| Compound | Case | Theory | Minimum adsorbate–surface I–Rh distance [Å] | Length of the I–H bond in the adsorbed state [Å] |
|---|---|---|---|---|
| HI/Rh(111) precovered with hfac at a density of 1.3 nm⁻² | 1.57 nm² cell, hfac: hexafluoroacetylacetonate | rev-vdW-DF2 | 2.64 | 1.66 |